DFT results

formula, symmetry, method, result
Ba2CuP2, "Cmc21, orthorhombic", DFT-PBEsol, cell volume per atom 28 Å^3/atom
KU2S6, "Immm, orthorhombic", MACE-MPA-0 (machine-learned potential), bulk modulus B 41 GPa